{"formula": "amorphous Si0.94Zr0.06O1.26N0.49", "xc": "r2SCAN+rVV10", "remark": "a learned potential made the glass; this method failed its lab check; its conductivities tend to be low", "k_AF (T = 300 K) [W/(m K)]": 0.940, "D_th at 300 K [mm²/s]": 0.512}
{"formula": "amorphous Zn0.79In0.13Sn0.08O1.145", "xc": "r2SCAN+rVV10", "remark": "a learned potential made the glass", "constant-volume specific heat (harmonic approximation, 500 K) [J/(g K)]": 0.520, "constant-volume specific heat (harmonic approximation, 600 K) [J/(g K)]": 0.533}